Simulation summary

| Crystal | Symmetry | System | Theory | Remark | Result |
|---|---|---|---|---|---|
| Sn3Pb3Si2 | P3m1 | uniaxial strain ∥ [1-100]: +2% | MACE-MPA-0 (machine-learned potential) | - | elastic strain energy 1.578 meV/atom; σ_uniaxial (tensile > 0) 0.755 GPa |
| FeCoNi | Imm2 | uniaxial strain ∥ [100]: -1% | MACE-MPA-0 (machine-learned potential) | - | elastic strain energy 0.711 meV/atom; σ_uniaxial (tensile > 0) -2.080 GPa |
| cubic gallium antimonide | - | uniaxial strain ∥ [110]: +0.75% | PET-MAD-S 1.6 (machine-learned potential) | - | elastic strain energy 0.311 meV/atom; σ_uniaxial (tensile > 0) 0.510 GPa |
| SnSi3 | R3m | +3% biaxial strain parallel to (0001) | GFN1-xTB (tight binding) | - | elastic strain energy 17.78 meV/atom; average in-plane stress (tensile positive) 3.731 GPa |
| Ba2BiSbS6 | C2/m | uniaxial strain ∥ [100]: +4.5% | SevenNet-0 (machine-learned potential) | - | elastic strain energy 6.521 meV/atom; σ_uniaxial (tensile > 0) 1.740 GPa |
| MnNiP2S6 | C2 | -3.6% (001) biaxial strain, out-of-plane dimension fixed | DFT (LDA) | doubtful | elastic strain energy 14.64 meV/atom; average in-plane stress (tensile positive) -6.816 GPa |
| BaCaMg4As4 | P2/m | -2.4% biaxial strain in the (001) plane | PET-OMAD-S (machine-learned potential) | - | elastic strain energy 8.981 meV/atom; average in-plane stress (tensile positive) -2.508 GPa |
| In3Se2S | - | two-dimensional crystal, +0.5% in-plane biaxial strain | CHGNet 0.3.0 (machine-learned potential) | - | elastic strain energy 0.175 meV/atom; mean in-plane stress (σxx + σyy)/2 (negative in compression) 0.150 N/m |
| InGaBi2 | R3m | +1.6% biaxial strain parallel to (0001) | PET-MAD-S 1.6 (machine-learned potential) | - | elastic strain energy 4.294 meV/atom; average in-plane stress (tensile positive) 1.191 GPa |
| InGaP2 | Pmn2_1 | uniaxial strain ∥ [100]: -2% | MACE-MPA-0+D3(BJ) (machine-learned potential) | - | elastic strain energy 2.785 meV/atom; σ_uniaxial (tensile > 0) -1.953 GPa |
| Pb2SnS2Se | Imm2 | uniaxial strain ∥ [100]: -1% | DFT (LDA) | - | elastic strain energy 0.557 meV/atom; σ_uniaxial (tensile > 0) -0.713 GPa |
| TiNb2CN2 | I4mm | uniaxial ε_[001] = +1.6%, ε⊥ = 0 | PET-OMat-S (machine-learned potential) | - | elastic strain energy 4.169 meV/atom; σ_uniaxial (tensile > 0) 7.533 GPa |